DFT results

Formula, Space group, System, Theory, Remark, E_form [eV atom⁻¹], measured
BaSnO2, "P21/c, monoclinic", -, LDA, doubtful: it includes the strain energy of another functional's geometry, -2.28, -
vanadium(III) bromide (VBr3), -, atomically thin sheet, r2SCAN, doubtful: it includes the strain energy of another functional's geometry, -1.28, -
CdZnSnO4, "Pmma, orthorhombic", -, LDA, -, -1.73, -
Mg2SnSiN4, "Pc, monoclinic", -, LDA, doubtful: it includes the strain energy of another functional's geometry, -1.08, -
Bi2S3, R-3m, -, r²SCAN+D4, doubtful: it includes the strain energy of another functional's geometry, -0.47, "Bi2S3 (orthorhombic, Pnma): formation enthalpy = -143.1 kJ/mol (298 K)"
Cs2HgTe2, "Pbam, orthorhombic", -, PET-MAD-S 1.6 (machine-learned potential), -, -0.96, -
BaSrSi4, "I-4m2, tetragonal", -, PET-OMAD-S (machine-learned potential), -, -0.40, -
Sb2SeS2, Pnma, -, PBE+D3(BJ), -, -0.34, -
Na3AsSe3, "P213, cubic", -, PET-OMat-S (machine-learned potential), -, -0.81, -
SnGeO4, "P21/c, monoclinic", -, RPBE, doubtful: it includes the strain energy of another functional's geometry, -1.25, -
In5P4Sb, "I-4m2, tetragonal", -, PBEsol, -, -0.15, -
WMoS2Se2, "P-6m2, hexagonal", -, LDA, doubtful: it includes the strain energy of another functional's geometry, -0.84, -
SrZrTe6, "Amm2, orthorhombic", -, PBE+D3(BJ), -, -0.71, -
BaSrHfTiO6, "F-43m, cubic", -, MACE-MPA-0 (machine-learned potential), -, -3.38, -
cadmium telluride (CdTe), -, -, PBEsol+D3(BJ), doubtful: it includes the strain energy of another functional's geometry, -0.20, formation enthalpy = -102.6 kJ/mol (298 K)
palladium(II) selenide (PdSe), "P63/mmc, hexagonal", -, r²SCAN+rVV10, doubtful: it includes the strain energy of another functional's geometry, -0.31, -
Sn2GeSiO8, "P-1, triclinic", -, PBE, doubtful: it includes the strain energy of another functional's geometry, -1.79, -
HfTaSe4, P2/m, "sheet, 1 layer", PBE+D3(BJ), -, -0.92, -
Zn2Mn3O8, "P63mc, hexagonal", -, PBE, doubtful: it includes the strain energy of another functional's geometry, -1.64, -
BAlAsSb, "R3m, rhombohedral", -, PBE, -, 0.03, -
GeSb2Se4, "R3m, rhombohedral", -, r2SCAN, doubtful: it includes the strain energy of another functional's geometry, -0.22, -
ScTaMnCo, "P4mm, tetragonal", -, r2SCAN, -, -0.09, -
NaAlSSe, "R3m, rhombohedral", -, LDA, -, -1.17, -
TiV3O8, "P2/m, monoclinic", -, vdW-DF2, doubtful: it includes the strain energy of another functional's geometry, -2.84, -